Relaxed structures from a DFT study of an O vacancy near the interface of amorphous La2O3 on amorphous HfO2

They can include metastable forms and reference structures, such as a clean host or a free molecule. Learned potentials proposed many of the starting structures, and made any amorphous part.

A periodic cell (Hf40La36O133, charge -2), relaxed in r2SCAN:
209
Lattice="11 0 0 0 11 0 0 0 24.8596" pbc="T T T"
La 1.993 9.159 0.051
La 1.276 4.722 0.195
Hf 9.655 7.121 0.334
O 8.26 2.127 0.353
O 4.417 6.122 0.366
O 0.588 7.359 0.834
La 7.607 10.544 0.869
O 0.702 10.812 0.861
La 4.378 1.927 1.061
La 7.59 4.335 1.429
O 8.902 8.555 1.447
O 0.317 3.059 1.474
O 5.926 8.499 1.655
O 9.447 5.697 1.778
O 2.9 8.564 2.048
O 6.019 0.564 2.251
O 3.801 3.76 2.392
La 4.06 5.983 2.843
La 0.79 0.784 2.949
O 3.265 0.81 3.142
O 6.403 5.677 3.069
La 4.584 9.763 3.229
La 0.795 7.959 3.278
O 9.539 0.157 3.442
La 7.728 7.679 3.388
O 8.177 3.434 3.514
La 10.626 4.264 3.629
O 1.6 5.877 3.75
La 7.586 1.2 3.998
O 1.003 2.578 4.526
La 3.492 2.751 4.535
O 9.758 7.842 4.47
O 6.657 9.404 4.527
O 1.124 9.998 4.464
O 3.915 8.192 5.01
O 4.303 4.925 5.063
O 5.801 2.237 5.268
La 6.64 4.49 5.257
La 9.896 10.055 5.681
O 10.022 4.358 5.838
O 7.35 6.635 5.819
O 8.497 0.902 6.198
La 2.672 10.449 6.224
La 2.637 6.396 6.33
O 0.7 7.653 6.529
La 5.737 8.237 6.545
La 9.636 6.544 6.619
O 2.845 1.915 6.748
La 0.502 2.624 6.894
O 5.091 10.456 7.13
O 0.593 10.853 7.179
La 6.589 1.225 7.424
O 1.678 4.542 7.635
O 9.105 8.813 7.66
O 3.061 8.719 7.845
O 4.329 5.837 7.917
O 6.482 3.529 7.96
La 3.916 3.497 8.271
La 0.664 8.834 8.554
O 9.639 6.004 8.938
O 5.926 8.135 9.101
O 0.49 2.381 9.318
La 4.363 9.971 9.39
O 7.445 0.255 9.541
O 4.492 1.375 9.555
La 7.709 4.835 9.573
La 8.064 8.937 9.71
La 0.581 4.931 9.94
La 3.987 6.609 10.013
O 1.714 7.091 10.023
O 2.095 10.337 10.026
La 9.721 1.006 10.222
O 2.891 4.037 10.375
O 10.25 9.623 10.409
O 9.117 3.392 10.578
La 2.154 1.47 10.716
O 5.896 4.121 11.129
La 6.152 1.805 11.318
O 3.929 8.581 11.574
O 7.777 6.039 11.687
La 1.309 8.875 11.795
O 8.375 1.197 12.167
O 0.117 1.373 12.225
O 10.799 7.09 12.35
O 7.655 9.574 12.323
O 3.883 1.656 12.367
O 0.95 4.652 12.436
O 4.407 5.894 12.372
Hf 6.367 5.185 12.847
La 9.628 3.248 12.921
La 3.154 3.907 12.87
La 8.681 7.694 13.087
O 2.064 10.755 13.205
O 7.192 3.335 13.346
Hf 4.232 7.708 13.35
O 6.04 0.779 13.615
O 2.221 7.516 13.593
O 6.225 7.216 13.69
Hf 8.063 10.977 13.664
Hf 0.743 6.178 13.835
Hf 3.896 0.381 14.018
O 9.937 9.902 14.082
Hf 0.454 0.603 14.159
O 4.415 9.444 14.423
O 5.206 4.402 14.499
O 9.608 1.52 14.567
O 1.342 2.33 14.633
O 10.598 4.579 14.731
O 7.942 5.849 14.735
O 2.389 5.075 14.913
O 4.179 2.034 15.047
Hf 6.274 2.492 14.963
O 10.33 7.266 15.019
O 7.706 9.051 15.36
O 4.448 7.071 15.503
O 7.502 0.834 15.674
Hf 6.593 7.124 15.764
O 2.695 10.889 15.877
Hf 1.146 3.756 16.01
Hf 9.727 8.952 16.037
O 8.083 3.386 16.062
Hf 9.365 5.438 16.142
O 10.987 0.016 16.194
Hf 4.165 4.965 16.213
O 5.106 0.053 16.437
Hf 3.96 9.089 16.413
Hf 9.3 1.465 16.707
O 5.462 2.995 16.883
O 2.932 3.454 16.883
O 0.373 5.674 16.891
O 8.617 7.205 16.985
Hf 6.832 10.31 17.016
O 6.044 5.543 17.064
O 2.205 8.377 17.132
O 5.817 8.52 17.122
Hf 3.77 1.537 17.181
O 10.697 2.92 17.169
O 8.83 10.441 17.425
Hf 1.446 10.34 17.547
O 3.368 6.087 17.727
O 10.839 8.92 17.732
Hf 7.086 3.726 17.86
O 1.853 1.375 18.044
O 8.777 4.899 18.066
O 7.904 1.851 18.196
O 3.482 10.298 18.226
Hf 1.43 6.629 18.295
O 1.414 4.521 19.009
O 6.273 10.339 18.961
O 10.138 1.034 19.061
O 4.618 1.589 19.124
Hf 0.597 2.646 19.177
Hf 8.854 6.504 19.233
O 8.461 8.493 19.232
Hf 4.726 6.256 19.308
Hf 9.855 9.997 19.323
O 4.327 4.329 19.642
O 6.76 6.538 19.587
O 10.801 6.942 19.642
O 0.951 10.256 19.572
O 7.003 3.439 19.848
O 4.674 8.236 19.873
Hf 4.455 10.687 19.944
O 2.561 6.717 20.113
Hf 6.643 8.615 20.106
Hf 8.422 1.856 20.321
O 9.944 3.277 20.303
Hf 5.212 2.803 20.734
O 1.746 2.606 20.84
Hf 2.467 4.713 20.837
O 8.499 10.77 20.763
O 10.307 9.101 21.239
O 9.016 5.833 21.269
O 3.18 9.677 21.312
O 5.823 9.979 21.413
O 0.636 5.202 21.51
Hf 1.223 9.913 21.495
O 4.135 1.049 21.646
O 6.725 1.685 21.599
Hf 3.633 7.535 21.842
O 7.451 7.894 21.809
Hf 10.796 7.017 21.92
O 3.739 3.52 22.025
Hf 10.083 4.043 22.262
O 6.135 4.215 22.287
O 9.083 2.196 22.404
O 1.46 8.113 22.463
Hf 8.504 9.542 22.5
Hf 7.297 5.934 22.566
O 1.065 0.436 22.676
Hf 2.494 1.988 22.789
O 2.915 5.867 22.796
Hf 4.974 10.634 23.113
O 0.632 3.125 23.329
O 9.618 8.044 23.342
Hf 7.237 2.545 23.452
O 8.383 4.377 23.459
Hf 4.543 4.791 23.556
O 10.583 5.737 23.663
O 4.165 8.713 23.664
O 6.688 9.398 23.867
O 9.068 10.721 23.905
O 3.345 0.49 24.115
O 6.035 0.953 24.155
O 3.057 3.294 24.366
La 10.473 1.437 24.543
O 7.441 6.614 24.507
Hf 5.666 7.677 24.702
O 5.853 3.603 24.756

A periodic cell (Hf40La36O133, charge -1, net moment 1 μB), relaxed in r2SCAN:
209
Lattice="11 0 0 0 11 0 0 0 24.8596" pbc="T T T"
La 2.001 9.138 0.06
La 1.238 4.683 0.278
O 4.409 6.144 0.322
Hf 9.669 7.108 0.339
O 8.28 2.136 0.359
O 0.598 7.347 0.841
La 7.614 10.53 0.898
O 0.72 10.79 0.866
La 4.375 1.924 1.083
O 0.317 3.017 1.493
La 7.594 4.337 1.455
O 8.902 8.525 1.46
O 5.928 8.521 1.625
O 9.492 5.644 1.745
O 2.909 8.541 2.049
O 6.018 0.572 2.257
O 3.759 3.775 2.375
La 4.048 5.99 2.842
La 0.776 0.775 2.956
O 3.26 0.815 3.132
O 6.391 5.684 3.06
La 4.576 9.765 3.231
La 0.788 7.955 3.289
O 9.516 0.143 3.423
La 7.712 7.685 3.408
O 8.17 3.445 3.534
La 10.612 4.258 3.667
O 1.586 5.866 3.746
La 7.577 1.205 4.008
O 0.988 2.567 4.535
La 3.474 2.756 4.534
O 9.75 7.83 4.471
O 6.639 9.408 4.523
O 1.118 9.996 4.469
O 4.288 4.929 5.05
O 3.901 8.19 5.005
O 5.782 2.242 5.266
La 6.617 4.492 5.277
La 9.888 10.055 5.686
O 7.337 6.641 5.818
O 10.02 4.357 5.864
O 8.491 0.9 6.199
La 2.667 10.45 6.231
La 2.624 6.396 6.328
O 0.69 7.655 6.528
La 9.623 6.55 6.626
La 5.713 8.23 6.554
O 2.839 1.916 6.747
La 0.496 2.614 6.907
O 5.084 10.456 7.132
O 0.584 10.859 7.182
La 6.578 1.225 7.424
O 1.676 4.543 7.641
O 9.103 8.818 7.659
O 3.065 8.711 7.849
O 6.473 3.537 7.942
O 4.332 5.843 7.9
La 3.91 3.499 8.268
La 0.66 8.836 8.553
O 9.623 6.015 8.947
O 5.922 8.129 9.107
O 0.483 2.388 9.326
La 4.365 9.978 9.394
O 7.426 0.246 9.54
O 4.487 1.383 9.553
La 7.697 4.834 9.565
La 8.062 8.932 9.706
La 0.578 4.941 9.926
La 3.984 6.621 9.995
O 1.707 7.093 10.02
O 2.094 10.338 10.021
La 9.709 0.998 10.206
O 2.886 4.052 10.372
O 10.246 9.62 10.409
O 9.072 3.36 10.556
La 2.14 1.465 10.712
O 5.88 4.127 11.125
La 6.148 1.807 11.309
O 3.922 8.588 11.572
O 7.819 5.989 11.722
La 1.312 8.87 11.789
O 8.366 1.188 12.16
O 0.101 1.37 12.218
O 7.643 9.561 12.329
O 3.871 1.663 12.364
O 0.934 4.653 12.427
O 4.409 5.904 12.363
O 10.797 7.099 12.356
La 3.148 3.924 12.822
Hf 6.362 5.179 12.839
La 9.613 3.252 12.895
La 8.675 7.688 13.095
O 2.049 10.751 13.208
O 7.185 3.329 13.343
Hf 4.234 7.714 13.343
O 6.031 0.782 13.613
O 2.225 7.503 13.592
O 6.229 7.214 13.685
Hf 8.046 10.976 13.651
Hf 0.737 6.176 13.829
Hf 3.88 0.391 14.009
Hf 0.429 0.599 14.145
O 9.904 9.899 14.105
O 4.413 9.455 14.418
O 5.223 4.41 14.503
O 9.597 1.534 14.562
O 1.345 2.31 14.625
O 10.588 4.574 14.727
O 7.912 5.845 14.792
O 2.387 5.053 14.898
Hf 6.278 2.486 14.963
O 10.319 7.256 15.022
O 4.182 2.034 15.057
O 7.677 9.012 15.394
O 4.455 7.077 15.495
O 7.499 0.819 15.674
Hf 6.574 7.13 15.765
O 2.702 10.89 15.883
Hf 1.135 3.734 15.986
O 8.065 3.378 16.068
Hf 9.718 8.938 16.051
O 10.985 0.029 16.196
Hf 4.143 4.924 16.176
Hf 9.367 5.433 16.15
Hf 3.958 9.105 16.407
O 5.114 0.053 16.452
Hf 9.291 1.461 16.692
O 5.451 3.022 16.88
O 2.913 3.444 16.886
O 0.384 5.676 16.888
O 8.643 7.199 17.016
Hf 6.832 10.299 17.025
Hf 3.766 1.535 17.18
O 10.684 2.924 17.165
O 5.954 5.582 17.19
O 2.219 8.384 17.154
O 5.793 8.507 17.162
O 8.832 10.442 17.427
Hf 1.444 10.347 17.544
O 3.341 6.067 17.667
O 10.845 8.921 17.732
Hf 7.088 3.708 17.875
O 1.844 1.378 18.042
O 8.766 4.895 18.069
O 7.899 1.846 18.201
O 3.484 10.326 18.23
Hf 1.423 6.628 18.283
O 1.41 4.516 19.009
O 6.288 10.352 18.974
O 10.123 1.045 19.084
O 4.62 1.635 19.129
Hf 4.774 6.281 19.118
Hf 0.583 2.64 19.167
Hf 8.875 6.512 19.226
O 8.48 8.499 19.235
Hf 9.855 10.007 19.325
O 6.804 6.548 19.602
O 0.94 10.274 19.567
O 4.378 4.43 19.73
O 10.846 6.947 19.651
O 7.021 3.436 19.867
O 4.705 8.205 19.851
Hf 4.472 10.722 19.933
O 2.694 6.655 20.071
Hf 6.669 8.623 20.119
Hf 8.432 1.858 20.337
O 9.944 3.289 20.311
O 1.734 2.604 20.835
Hf 5.232 2.818 20.758
Hf 2.456 4.678 20.818
O 8.496 10.762 20.78
O 10.321 9.098 21.244
O 3.167 9.679 21.231
O 9.049 5.843 21.274
O 5.789 9.953 21.414
O 0.667 5.205 21.526
Hf 1.223 9.916 21.485
O 4.143 1.045 21.647
O 6.723 1.689 21.626
Hf 3.676 7.616 21.776
O 7.498 7.906 21.811
Hf 10.814 7.014 21.932
O 3.733 3.496 22.028
Hf 10.1 4.036 22.272
O 6.105 4.263 22.284
O 9.098 2.187 22.412
O 1.513 8.097 22.427
Hf 7.319 5.937 22.545
Hf 8.535 9.541 22.518
O 3.053 5.864 22.621
O 1.076 0.429 22.679
Hf 2.493 1.989 22.8
Hf 4.995 10.666 23.118
O 0.644 3.115 23.348
O 8.384 4.375 23.436
O 9.668 8.057 23.362
Hf 7.259 2.542 23.481
Hf 4.537 4.769 23.596
O 4.165 8.739 23.631
O 10.596 5.726 23.668
O 6.701 9.408 23.858
O 9.073 10.717 23.936
O 3.359 0.516 24.116
O 6.053 0.959 24.182
O 3.064 3.328 24.373
O 7.439 6.616 24.483
La 10.487 1.412 24.55
Hf 5.677 7.701 24.675
O 5.868 3.601 24.764

A periodic cell (Hf40La36O133, charge +2), relaxed in r2SCAN:
209
Lattice="11 0 0 0 11 0 0 0 24.8596" pbc="T T T"
La 2.017 9.107 0.089
O 8.336 2.21 0.398
O 4.392 6.177 0.426
Hf 9.602 7.064 0.421
La 1.058 4.716 0.456
O 0.567 7.318 0.717
O 0.718 10.726 0.851
La 7.686 10.461 0.976
La 4.468 1.853 1.109
O 0.321 2.899 1.525
La 7.342 4.372 1.615
O 8.952 8.508 1.558
O 5.932 8.564 1.624
O 9.485 5.528 1.712
O 2.905 8.506 2.058
O 6.065 0.498 2.265
O 4.548 3.68 2.439
La 0.781 0.699 2.96
O 3.282 0.82 3.017
O 1.545 5.593 3.036
La 4.046 6.003 2.952
O 6.399 5.806 3.175
La 0.807 7.847 3.271
La 4.565 9.739 3.255
O 9.475 0.114 3.382
La 7.724 7.715 3.518
O 8.082 3.468 3.602
La 10.536 4.124 3.639
La 7.553 1.188 4.053
O 1.178 9.908 4.437
O 1.018 2.49 4.514
La 3.52 2.7 4.517
O 9.817 7.754 4.464
O 6.622 9.437 4.571
O 3.968 7.966 4.879
O 4.169 4.884 5.104
O 5.761 2.209 5.327
La 6.545 4.483 5.384
La 9.915 10.031 5.684
O 10.132 4.333 5.863
O 7.362 6.628 5.872
O 8.522 0.864 6.2
La 2.675 10.444 6.255
La 2.713 6.397 6.507
O 0.736 7.583 6.504
La 9.659 6.499 6.636
La 5.716 8.21 6.579
O 2.873 1.87 6.721
La 0.538 2.597 6.896
O 5.084 10.425 7.129
O 0.614 10.823 7.157
La 6.603 1.184 7.443
O 9.18 8.804 7.644
O 1.74 4.509 7.687
O 3.137 8.613 7.788
O 6.523 3.517 7.902
O 4.451 5.777 7.951
La 3.938 3.44 8.282
La 0.67 8.793 8.538
O 9.639 6.016 8.958
O 5.957 8.106 9.11
O 0.487 2.35 9.308
La 4.409 9.947 9.402
O 7.432 0.196 9.537
O 4.524 1.357 9.534
La 7.7 4.833 9.547
La 8.106 8.896 9.688
La 0.595 4.912 9.915
La 4.033 6.583 10.027
O 1.749 7.054 9.982
O 2.133 10.29 9.959
La 9.701 0.984 10.18
O 2.885 3.978 10.391
O 10.282 9.609 10.389
O 9.058 3.337 10.532
La 2.134 1.42 10.682
O 5.864 4.138 11.097
La 6.149 1.804 11.292
O 3.938 8.575 11.564
O 7.844 5.944 11.745
La 1.331 8.852 11.755
O 8.362 1.182 12.143
O 0.1 1.364 12.205
O 3.867 1.623 12.338
O 10.798 7.114 12.34
O 7.647 9.547 12.321
O 0.922 4.654 12.416
O 4.391 5.888 12.377
La 3.128 3.889 12.786
Hf 6.349 5.163 12.818
La 9.595 3.259 12.855
La 8.674 7.676 13.081
O 2.039 10.724 13.211
O 7.171 3.319 13.324
Hf 4.228 7.71 13.335
O 6.025 0.774 13.605
O 2.222 7.502 13.581
Hf 8.03 10.973 13.623
O 6.224 7.21 13.674
Hf 0.735 6.182 13.801
Hf 3.873 0.373 13.98
Hf 0.411 0.592 14.111
O 9.871 9.902 14.125
O 4.406 9.446 14.426
O 9.586 1.545 14.544
O 5.218 4.392 14.493
O 1.346 2.29 14.617
O 10.583 4.576 14.721
O 7.888 5.848 14.818
Hf 6.272 2.475 14.943
O 2.374 5.048 14.882
O 4.164 2.024 15.034
O 10.312 7.256 15.02
O 7.636 9.002 15.425
O 4.446 7.069 15.49
O 7.482 0.812 15.675
Hf 6.556 7.136 15.739
Hf 1.108 3.724 15.947
O 2.699 10.894 15.907
O 8.069 3.353 16.044
Hf 9.709 8.947 16.048
Hf 4.101 4.913 16.107
Hf 9.378 5.462 16.128
O 10.979 0.056 16.197
Hf 3.938 9.087 16.407
O 5.097 0.032 16.458
Hf 9.292 1.471 16.639
O 5.45 2.999 16.872
O 2.884 3.447 16.879
O 0.378 5.671 16.916
O 8.671 7.226 17.017
Hf 6.822 10.29 16.998
Hf 3.734 1.539 17.103
O 2.185 8.366 17.131
O 10.717 2.901 17.198
O 5.914 5.565 17.171
O 5.756 8.46 17.237
O 8.819 10.498 17.441
Hf 1.432 10.34 17.542
O 3.337 6.06 17.651
O 10.821 8.964 17.734
Hf 7.108 3.701 17.837
O 8.763 4.906 18.032
O 1.861 1.36 18.088
O 7.956 1.891 18.232
Hf 1.423 6.633 18.288
O 3.468 10.231 18.259
Hf 4.853 6.249 18.948
O 6.21 10.384 18.942
O 4.559 1.655 19.086
O 1.42 4.551 19.07
Hf 8.882 6.563 19.142
O 10.152 1.081 19.213
Hf 0.609 2.651 19.167
O 8.491 8.553 19.209
Hf 9.843 10.054 19.328
O 6.846 6.595 19.442
O 0.925 10.266 19.58
O 10.882 7.03 19.671
O 6.94 3.473 19.853
O 4.432 4.57 19.853
Hf 4.416 10.77 19.92
Hf 6.652 8.662 20.015
O 2.66 6.677 20.113
O 4.767 7.918 20.116
Hf 8.435 1.909 20.33
O 9.946 3.346 20.308
Hf 5.177 2.761 20.647
O 8.423 10.811 20.759
O 1.828 2.685 20.868
Hf 2.454 4.715 20.864
O 9.088 5.974 21.182
O 3.122 9.667 21.187
O 10.283 9.168 21.329
O 5.745 9.997 21.364
Hf 1.18 9.982 21.501
O 4.107 1.055 21.617
O 6.681 1.808 21.639
O 0.67 5.246 21.631
O 7.431 8.014 21.689
Hf 10.767 7.023 21.85
Hf 3.526 7.688 21.787
O 3.949 3.555 22.105
Hf 10.072 4.002 22.259
O 9.182 2.111 22.449
O 1.491 8.136 22.43
Hf 8.466 9.606 22.481
O 3.064 5.9 22.604
O 1.124 0.51 22.674
Hf 2.524 2.067 22.842
O 8.005 4.288 22.844
Hf 7.722 6.275 22.764
O 5.674 6.323 22.858
Hf 4.991 10.661 23.1
O 9.347 7.851 23.279
O 0.649 3.139 23.364
Hf 7.358 2.408 23.537
O 4.168 8.711 23.593
O 10.207 5.602 23.667
Hf 4.424 4.825 23.784
O 6.707 9.331 23.851
O 9.077 10.681 23.951
O 3.391 0.559 24.08
O 6.117 0.864 24.198
O 5.928 3.632 24.429
O 3.034 3.42 24.475
La 10.547 1.382 24.556
Hf 5.701 7.709 24.738
O 7.467 6.581 24.791

A periodic cell (Hf40La36O133, charge +1, net moment 1 μB), relaxed in r2SCAN:
209
Lattice="11 0 0 0 11 0 0 0 24.8596" pbc="T T T"
La 2.168 9.092 0.134
O 8.38 2.238 0.387
O 4.366 6.188 0.418
Hf 9.644 7.09 0.413
La 1.072 4.701 0.47
O 0.622 7.295 0.659
O 0.796 10.691 0.852
La 7.669 10.426 0.986
La 4.451 1.785 1.1
O 0.345 2.871 1.534
La 7.418 4.368 1.582
O 9.075 8.515 1.615
O 9.55 5.53 1.696
O 6.076 8.44 1.699
O 2.92 8.345 2.146
O 6.13 0.541 2.29
O 4.38 3.642 2.425
La 4.022 5.976 2.935
La 0.802 0.676 2.962
O 1.514 5.589 3.044
O 3.303 0.75 3.083
O 6.394 5.728 3.173
La 0.737 7.839 3.181
La 4.61 9.698 3.174
O 9.513 0.123 3.397
La 7.738 7.661 3.513
O 8.118 3.464 3.584
La 10.568 4.104 3.65
La 7.592 1.19 4.066
O 1.146 9.86 4.423
O 1.038 2.466 4.522
La 3.532 2.676 4.517
O 9.822 7.715 4.497
O 6.696 9.421 4.565
O 4.016 8.014 4.944
O 4.167 4.88 5.106
O 5.791 2.214 5.331
La 6.545 4.482 5.357
La 9.921 10.001 5.672
O 10.147 4.304 5.875
O 7.374 6.605 5.87
O 8.554 0.859 6.229
La 2.7 10.405 6.2
La 2.734 6.407 6.504
La 9.672 6.471 6.646
O 0.739 7.553 6.562
La 5.765 8.238 6.558
O 2.882 1.853 6.735
La 0.552 2.562 6.9
O 5.099 10.437 7.131
O 0.637 10.801 7.131
La 6.622 1.187 7.446
O 1.745 4.501 7.693
O 9.167 8.788 7.651
O 3.129 8.634 7.796
O 6.513 3.505 7.93
O 4.447 5.771 7.964
La 3.938 3.434 8.279
La 0.68 8.811 8.537
O 9.632 5.996 8.972
O 5.955 8.106 9.124
O 0.469 2.345 9.317
La 4.406 9.958 9.389
O 7.425 0.185 9.547
La 7.683 4.831 9.548
O 4.522 1.358 9.551
La 8.105 8.881 9.689
La 0.609 4.918 9.899
La 4.043 6.597 10.028
O 1.756 7.058 9.991
O 2.13 10.299 9.976
La 9.687 0.976 10.189
O 2.877 3.967 10.395
O 10.276 9.609 10.399
O 9.002 3.308 10.539
La 2.126 1.425 10.692
O 5.848 4.145 11.109
La 6.151 1.81 11.294
O 3.933 8.587 11.57
O 7.833 5.956 11.74
La 1.327 8.855 11.755
O 8.354 1.176 12.158
O 0.087 1.365 12.213
O 3.861 1.633 12.345
O 10.79 7.119 12.338
O 7.636 9.55 12.336
O 0.915 4.659 12.411
O 4.385 5.9 12.379
La 3.126 3.898 12.78
Hf 6.344 5.172 12.822
La 9.588 3.254 12.852
La 8.667 7.681 13.08
O 2.029 10.732 13.214
O 7.168 3.326 13.328
Hf 4.218 7.719 13.339
O 6.016 0.782 13.612
O 2.211 7.506 13.584
Hf 8.019 10.973 13.641
O 6.215 7.222 13.671
Hf 0.724 6.184 13.797
Hf 3.862 0.385 13.984
Hf 0.401 0.597 14.123
O 9.864 9.906 14.136
O 4.395 9.457 14.428
O 5.209 4.397 14.485
O 9.576 1.55 14.555
O 1.336 2.297 14.613
O 10.568 4.578 14.711
O 7.873 5.855 14.81
Hf 6.265 2.483 14.944
O 2.366 5.051 14.876
O 4.158 2.031 15.039
O 10.298 7.259 15.014
O 7.621 9.015 15.426
O 4.438 7.081 15.485
O 7.47 0.825 15.686
Hf 6.544 7.148 15.736
Hf 1.099 3.733 15.943
O 2.688 10.905 15.907
O 8.06 3.373 16.047
Hf 4.094 4.91 16.105
Hf 9.36 5.455 16.124
Hf 9.694 8.942 16.052
O 10.974 0.072 16.206
Hf 3.928 9.107 16.41
O 5.09 0.04 16.459
Hf 9.282 1.478 16.656
O 5.435 3.022 16.866
O 2.872 3.449 16.876
O 0.364 5.676 16.893
O 8.652 7.228 17.007
Hf 6.809 10.297 17.015
Hf 3.727 1.541 17.115
O 2.181 8.383 17.139
O 10.699 2.923 17.188
O 5.902 5.579 17.164
O 5.74 8.471 17.233
O 8.809 10.497 17.433
O 3.318 6.065 17.625
Hf 1.421 10.353 17.553
O 10.813 8.963 17.731
Hf 7.091 3.717 17.84
O 8.75 4.917 18.036
O 1.848 1.376 18.085
O 7.919 1.895 18.226
Hf 1.4 6.645 18.27
O 3.459 10.268 18.263
Hf 4.828 6.273 18.932
O 1.399 4.561 19.049
O 6.207 10.386 18.958
O 4.569 1.668 19.077
Hf 8.858 6.573 19.149
O 10.125 1.096 19.161
Hf 0.596 2.668 19.157
O 8.464 8.564 19.201
Hf 9.818 10.066 19.322
O 6.817 6.61 19.439
O 0.891 10.291 19.581
O 10.864 7.032 19.657
O 4.426 4.582 19.825
O 6.944 3.5 19.851
Hf 4.416 10.787 19.948
Hf 6.635 8.665 20.045
O 2.639 6.677 20.058
O 4.738 7.95 20.095
Hf 8.425 1.925 20.328
O 9.944 3.351 20.303
Hf 5.178 2.773 20.646
Hf 2.456 4.726 20.843
O 8.42 10.827 20.756
O 1.818 2.71 20.85
O 9.079 5.979 21.172
O 3.076 9.706 21.156
O 10.259 9.174 21.315
O 5.737 10.005 21.398
Hf 1.143 10.01 21.506
O 4.115 1.08 21.602
O 6.692 1.836 21.626
O 0.679 5.259 21.633
Hf 3.456 7.72 21.737
O 7.443 8.003 21.699
Hf 10.754 7.028 21.845
O 3.955 3.575 22.089
Hf 10.079 3.997 22.261
O 9.188 2.103 22.433
O 1.468 8.152 22.41
Hf 8.453 9.618 22.485
O 1.085 0.559 22.64
O 3.107 5.912 22.552
Hf 2.53 2.093 22.823
Hf 7.766 6.275 22.811
O 8.025 4.283 22.864
O 5.75 6.265 22.929
Hf 4.981 10.625 23.181
O 9.365 7.888 23.288
O 0.625 3.156 23.384
Hf 7.373 2.404 23.539
O 4.176 8.616 23.473
O 10.172 5.63 23.631
Hf 4.446 4.831 23.783
O 6.731 9.304 23.858
O 3.349 0.608 24.014
O 9.065 10.688 23.962
O 6.145 0.869 24.19
O 3.031 3.427 24.45
O 5.934 3.619 24.448
La 10.576 1.352 24.561
O 7.513 6.607 24.837
Hf 5.693 7.726 24.754
